{"compound": "gadolinium vanadate", "space_group": "P4/nbm", "method": "HSE12s", "electron effective mass m* [m_e]": 1.03}
{"compound": "WMo₅Al₂", "space_group": "P4̄m2", "method": "PET-OMat-S (machine-learned potential)", "shear modulus (VRH average) [GPa]": 117.2, "isotropic Young's modulus in the Voigt–Reuss–Hill (VRH) scheme [GPa]": 298.5, "elastic stiffness c11 [GPa]": 463.6, "elastic stiffness c12 [GPa]": 107.0, "elastic stiffness c13 [GPa]": 120.0, "elastic stiffness c33 [GPa]": 363.7}
{"compound": "Hf₂SiPTe₂", "space_group": "P4̄m2", "method": "r2SCAN+rVV10", "E_f [eV atom⁻¹]": -0.9}
{"compound": "Hf2Mn2N", "space_group": "Cmmm", "method": "optB86b-vdW", "N(E) within ~0.2 eV of E_F [states/eV per atom]": 0.778, "spin polarization near the Fermi level [%]": -43.48, "largest local magnetic moment (spin contribution) [μB]": 2.328}
{"compound": "C₄H₉NO₂Se", "space_group": "P1̄", "system": "same cell size and shape as C₄H₉NO₂S", "method": "evGW@r2SCAN", "calculated E_g [eV]": 7.7}
{"compound": "In₃AlP₃As", "space_group": "Pm", "method": "GGA-PBEsol", "calculated E_g [eV]": 0.7}
{"compound": "ZnSc₄As₄S", "space_group": "R3m", "system": "-0.5% strain applied along the [112̄0] axis", "method": "MACE-MPA-0+D3(BJ) (machine-learned potential)", "average volume per atom [Å3/atom]": 27}
{"compound": "Sr₂RuZrO₆", "space_group": "P4/mmm", "method": "r²SCAN", "average volume per atom [Å3/atom]": 13}
{"compound": "Ca₆MoWO₁₂", "space_group": "R3̄", "system": "+3% strain applied along the [112̄0] axis", "method": "r²SCAN", "c [Å]": 10.86, "density [g/cm^3]": 4.190, "mean nearest-neighbour distance [Å]": 2.046, "minimum first-shell distance around W [Å]": 1.931, "longest W–X distance (X = first-shell neighbor) [Å]": 1.942, "mean transverse normal strain [%]": -0.915}
{"compound": "barium cuprate", "space_group": "P4/nmm", "method": "GGA-PBEsol", "magnetization M [Bohr magnetons per atom]": 0.0}
{"compound": "Hf₂Ni₃CuAl₂", "space_group": "P3m1", "method": "r²SCAN", "unit-cell edge length a [Å]": 4.081, "c [Å]": 7.957, "density [g/cm^3]": 9.413, "mean nearest-neighbour distance [Å]": 2.489, "minimum first-shell distance around Al [Å]": 2.413, "longest Al–X distance (X = first-shell neighbor) [Å]": 2.486}
{"compound": "TaMo₃S₇Te", "space_group": "P3m1", "method": "LDA", "remark": "doubtful: it includes the strain energy of another functional's geometry", "E_f [eV atom⁻¹]": -1.0}
{"compound": "ScGaSi2", "space_group": "P-3m1", "method": "SevenNet-l3i5 (machine-learned potential)", "wavenumber of the lowest-lying optical phonon at the Brillouin zone centre (negative if imaginary) [cm-1]": 54.52}
{"compound": "CuSnO3", "space_group": "R-3", "method": "SevenNet-0 (machine-learned potential)", "E_f [eV atom⁻¹]": -1.1}
{"compound": "CoIn₂PbO₆", "space_group": "R3", "method": "HSE", "largest local magnetic moment (spin contribution) [μB]": 2.723}
{"compound": "Y₂ZrIr₃", "space_group": "P4/mmm", "method": "MS0", "N(E) within ~0.2 eV of E_F [states/eV per atom]": 0.477}
{"compound": "CaCoAuSi₂", "space_group": "I4̄m2", "method": "HSE", "calculated E_g [eV]": 0.0}
{"compound": "Hf₂ZrSe₅Te", "space_group": "P3m1", "method": "rMS-RPBEl", "N(E) within ~0.2 eV of E_F [states/eV per atom]": 0.159}
{"compound": "BaMg₆Ag₄", "space_group": "P6̄m2", "method": "GGA-PBEsol", "E_f [eV atom⁻¹]": -0.2}
{"compound": "ScPt₅Sb", "space_group": "P4/mmm", "system": "+3.6% strain applied along the [100] axis", "method": "HSE", "calculated E_g [eV]": 0.0}
{"compound": "TeOBr₄", "space_group": "I4/m", "method": "HSE", "remark": "doubtful", "orientationally averaged effective hole mass (harmonic average) [m_e]": 1.927}
{"compound": "Ge₅Sn", "space_group": "Cmmm", "method": "r²SCAN", "calculated E_g [eV]": 0.0}
{"compound": "scandium(III) selenide", "space_group": "Fddd", "system": "-1.5% strain applied along the [001] axis", "method": "HSE", "calculated direct gap E_g,dir [eV]": 1.384, "measured": "unstrained Sc2Se3 (Fddd): band gap 2.13 eV"}
{"compound": "Ga₂AlP₂As", "space_group": "I4/mmm", "method": "GFN1-xTB (tight binding)", "average volume per atom [Å3/atom]": 18}